Calculated properties

crystal; space group; system; theory; WF [eV]
Ta4GaB; P4/nbm; (102) surface; DFT-r2SCAN; 3.8
Fe-Co-Ga compound Fe₈Co₂Ga; C2/m; (1 1 1̄)-oriented surface; DFT-r2SCAN; 3.9